- BaSr2Cd [I4/mmm]: HSE06 c33 22.44 GPa, c44 10.47 GPa, ν (Hill average) 0.222, speed of sound (longitudinal, polycrystalline) 2.724 km/s, vt (polycrystal) 1.627 km/s, θD from elastic constants 147.8 K
- trigonal Cl₆LiRbSn [P312]: HSE06+BSE ground-state direct-exciton binding energy 2.002 eV, lowest dipole-allowed exciton energy 3.087 eV
- hexagonal BiCa₃N [P6₃/mmc], with the lattice vectors of Ca₃NSb: HSE06 lowest ω_opt(Γ) (< 0 if imaginary) 53.46 1/cm
- trigonal LaMgNi₂P₂ [P3̄m1], -1.5% biaxial (112̄0) strain at constant perpendicular cell length: HSE06 lowest ω_opt(Γ) (< 0 if imaginary) 124.5 1/cm